Simulation summary

At the HSE06 level, the oxygen vacancy with added chlorine near the interface between Si4O5N2 and (001) silicon (z = 0.3 Å into amorphous Si4O5N2, with z = 0 at interface 1) (remark: one site in one model; its depth differs with its charge; not checked against measurements) shows a Cl binding energy at fixed charge state q = 0 (free-atom reference, positive = bound) of 1.87 eV and a binding energy referenced to a single Cl atom in vacuum (Fermi level midway between the Si VBM and CBM, positive for exothermic binding) of 1.87 eV.